[DFT-r2SCAN] CuTaHf (P4/mmm): calculated Eg = 0.00 eV